Simulation summary

[DFT (PBEsol)] LiIrO3 in R3c: atomic volume = 9.6 Å³/atom
[r2SCAN+U] Li3CoF5 in P3: atomic volume = 9.4 Å³/atom